{"formula": "La5Pb3Se", "sg": "P6_3/mcm, #193", "case": "C_i[0] center, supercell size: 36 atoms", "xc": "r2SCAN", "D(E) averaged from about 0.4 eV below to about 0.4 eV above EF [states/eV per atom]": 0.531}
{"formula": "Heusler-type trimanganese silicide", "xc": "r2SCAN", "remark": "doubtful", "mass density [g/cm^3]": 7.406, "measured": "density 6.6 g/cm³ (cubic)"}
{"formula": "Fe3Pt2Pd", "sg": "P4/mmm, #123", "xc": "PBEsol", "remark": "without LO-TO splitting", "ω_max(Γ) [cm^-1]": 263}
{"formula": "Nb6SnSe8", "sg": "P-3", "xc": "BEEF-vdW", "remark": "doubtful: the average over energy may be far from the value at the Fermi level itself, and can even change the other way", "D(E) averaged from about 0.4 eV below to about 0.4 eV above EF [states/eV per atom]": 0.364}
{"formula": "Cs2PbF2Cl2", "sg": "I4/mmm, #139", "xc": "HSE06", "a [Å]": 4.926, "c-axis length [Å]": 17.68, "mass density [g/cm^3]": 4.504, "mean nearest-neighbor separation [Å]": 2.868, "separation of the closest pair of atoms [Å]": 2.463}
{"formula": "SrCaMnO4", "sg": "I4mm, #107", "case": "Vac_Sr[0] center, supercell size: 28 atoms", "xc": "r2SCAN", "theoretical largest gap near EF [eV]": 0.976, "theoretical occupied-unoccupied gap [eV]": 0.000}
{"formula": "dithallium triselenide (Tl2Se3)", "sg": "C2/c, #15", "xc": "GAM", "remark": "doubtful: it includes the strain energy of another functional's geometry", "E_f [eV atom⁻¹]": -0.11}
{"formula": "CaNiGa6", "sg": "P4/mmm, #123", "xc": "HISS", "D(E) averaged from about 0.4 eV below to about 0.4 eV above EF [states/eV per atom]": 0.215}
{"formula": "SrPd2Al", "sg": "P63/mmc", "case": "neutral Pd-on-Al antisite, 32-atom cell", "xc": "r2SCAN", "D(E) averaged from about 0.4 eV below to about 0.4 eV above EF [states/eV per atom]": 0.414}
{"formula": "Sr2CaPbS4", "sg": "P2/m, #10", "case": "Vac_S[0] center (next to 1 Ca, 2 Pb and 3 Sr), 32-atom cell, μi = μi(pure element)", "xc": "PBEsol", "ΔEf [eV]": 3.64}
{"formula": "Ru2CoNiAl4", "sg": "I4/mmm", "case": "(100) surface, 8.3 Å film", "xc": "HISS", "E_vac − EF [eV]": 4.85}
{"formula": "AlB2-type magnesium diboride", "sg": "P6/mmm, #191", "case": "Bi_Mg center, Bi doping level: 6.25%", "xc": "TM", "D(E) averaged from about 0.4 eV below to about 0.4 eV above EF [states/eV per atom]": 0.218}